crystal & space group & case & functional & remark & result \\
\hline
MoCp(CO)2 adsorbed on Mo(110) & - & - & rev-vdW-DF2 & this method missed its lab check & formation energy taking Mo(s), CH$_{4}$(g), H$_{2}$O(g) and H$_{2}$(g) as the reference states 4.88 eV \\
rutile-phase TiO$_{2}$ containing 1 Y in place of Ti and 1 Cl in place of O per 8 formula units & - & lowest arrangement found, stress-free, space group Cm, the ideal rutile cell's axes a ≤ b & PBEsol & the same calculation in PBEsol on the r2SCAN+rVV10 structure missed its lab check & optical dielectric constant along the a axis 5.96; ε$_{∞}$ (E ∥ b) 5.91; ε$_{∞}$ along c 6.73 \\
gas-phase dissociation AuCl(PMe3)⁺ → Au(PMe3)⁺ + Cl & - & - & ωB97M-V//ωB97X-D3(BJ) & not checked against measurements & ΔE$_{diss}$(0 K) 1.35 eV \\
Si$_{3}$N$_{4}$ & P6$_{3}$/m, #176 & β-Si3N4-type structure, in shear on (0001) along [-12-10], other stresses relaxed & r2SCAN & - & effective elastic constant of the slowest sound wave at shear strain γ = 28% 49.2 GPa \\
short-circuited thin-film capacitor of (001)-oriented P4mm PbTiO$_{3}$ contacted by the SrO planes of two SrRuO$_{3}$(001) electrodes & - & 17 cation planes thick, ending in TiO2, cubic perovskite SrRuO3 strained to fit the film, abrupt single-domain model, with Zr in place of all the outermost cations at its top interface & r2SCAN+rVV10 & not checked against measurements & energy per unit area for upward polarization relative to downward 0.42 J/m2 \\
Al & Fm-3m, #225 & point defect Li$_{Al}$ & RPBE + defect scattering theory & - & residual resistivity per atomic percent in the dilute limit 0.820 μΩ cm per at.% \\
monoclinic HfO$_{2}$ & P2$_{1}$/c, #14 & point defect Cd$_{Hf}$, in the growth that favours it most, with chemical potentials relative to the elements of -1.42 eV for Cd and -9.21 eV for Hf & r2SCAN with HSE06 band edges + a polaron self-interaction correction & not checked against measurements & formation energy in the -1 charge state with the Fermi level at the valence band maximum 4.61 eV \\
α-cristobalite SiO$_{2}$(101) slab terminated by 4.9 single Si–OH groups per nm² of surface & - & etch step (*O)2SiF2 + COF2(g) → (*O)SiF3 + *OCOF (COF2 breaking the Si-O back bond; once the site has reacted with 1 HF), 1.63 nm² cell & transition-state theory on r2SCAN+rVV10 & this method missed its lab check on barriers & log₁₀[r(1 Torr, 25 °C)/s⁻¹] for reaction from the gas phase (r per free site) -25.3; log₁₀[r(1 Torr, 250 °C)/s⁻¹] for reaction from the gas phase (r per free site) -14.3; log₁₀[r(1 Torr, 600 °C)/s⁻¹] for reaction from the gas phase (r per free site) -8.3; log₁₀ of the surface reaction rate constant k (s⁻¹) from the adsorbed state at 25 °C -21.1; log₁₀ of the surface reaction rate constant k (s⁻¹) from the adsorbed state at 250 °C -7.2; log₁₀ of the surface reaction rate constant k (s⁻¹) from the adsorbed state at 600 °C 0.2 \\
H-covered Si(001)-2×1 & - & reaction Ge2H6(g) + H* → GeH3* + GeH4(g) (exchange with a surface group; the molecule's Ge atom gives one of its own H atoms to the leaving group, and takes the surface's) at a surface Si atom, 2.36 nm² cell & transition-state theory on ωB97M-V//r2SCAN+rVV10 & not checked against measurements; a lower path may exist & log10 of the gas-surface reaction rate in s⁻¹ per free site at a reactant gas pressure of 1 Torr and 400 °C -8.5; log10 of the gas-surface reaction rate in s⁻¹ per free site at a reactant gas pressure of 1 Torr and 600 °C -5.8; log10 of the gas-surface reaction rate in s⁻¹ per free site at a reactant gas pressure of 1 Torr and 800 °C -4.2; log10 of the gas-surface reaction rate in s⁻¹ per free site at a reactant gas pressure of 1 Torr and 1000 °C -3.0; log10 k (s⁻¹) for barrier crossing from the adsorbed state, 400 °C -0.8; log10 k (s⁻¹) for barrier crossing from the adsorbed state, 600 °C 2.4 \\
3R-stacked bilayer WS$_{2}$ (AbA BcB) & - & at -4% biaxial strain, sites lettered from the bottom, anions in capitals & optB86b-vdW & not checked against measurements & VBM relative to the vacuum level above -5.734 eV; CB edge position vs. top vacuum level -4.220 eV \\
extra In atom in hydrogenated amorphous silicon carbide (SiC:H) with 42% H & - & charge +1, Fermi level at mid-gap, mean over cells' lowest sites & r2SCAN+rVV10 on r2SCAN geometries & not checked against measurements; the glass is a bond-switching model & formation energy in the In-rich limit (bulk In reference) 1.89 eV; solution energy with a gas-phase In atom as reference -0.75 eV \\
free pair of neutral helium and chlorine atoms & - & lowest electronic state found, spin-unrestricted & scalar-relativistic r2SCAN & - & ⟨S^2⟩ at 2 Å separation 0.76; ⟨S^2⟩ at 2.2 Å separation 0.76; ⟨S^2⟩ at 2.4 Å separation 0.76; ⟨S^2⟩ at 2.6 Å separation 0.76 \\
wurtzite AlN alloyed with Zn and Si at 16.7% and 16.7% of the cation sites, respectively & - & (0001) film at -1% biaxial strain, one quasi-random Al32Zn8Si8N48 cell & r2SCAN+rVV10 & - & mean net Bader charge of Al 2.50 e; mean net Bader charge of Zn 1.11 e; mean net Bader charge of Si 3.16 e; mean net Bader charge of N -2.38 e \\
AlMe2Cl adsorbed on bare rutile SnO2(110) & - & coverage 0.78 per nm², intact & r2SCAN+rVV10 & not checked against measurements; depends on the slab's thickness; at best metastable, as a reacted form is lower in r2SCAN+rVV10 & adsorption energy relative to half a free dimethylaluminum chloride molecule, [AlMe2Cl]2 -2.25 eV \\
asymmetric 47° (1 -1 0)/(-1 -5 2) GB in θ-phase CuAl$_{2}$ & - & - & LAK + Landauer transport & the same calculation in r2SCAN missed its lab check on pure metals' clean boundaries & resistance-area product 1.16 fΩ m²; mean electron reflectance with the (1 -1 0) grain as the incident side 49.8 %; mean electron reflectance with the (-1 -5 2) grain as the incident side 52.5 %; conductance per area from the Landauer formula 0.4399 ×10¹⁵ S/m² \\
slab of GaN with SiO$_{2}$-covered polar faces & - & Ga atom (bonded to 1 H at 1.54 Å and 3 O at 1.87 to 1.92 Å; bonded to the added H; 2.2 Å into the amorphous SiO2 from the interface at the N face (000-1) of GaN) at interstitial H (charge -1; 3.7 Å into the amorphous SiO2 from the interface at the N face (000-1) of GaN) in a stack & r2SCAN ΔSCF on HSE06 geometries & atoms' shifts narrowly missed their lab check; one small model of the interface; not converged with the cell's size & E$_{B}$(Ga 2p, with defect) − E$_{B}$(Ga 2p, same atom without defect) -1.11 eV \\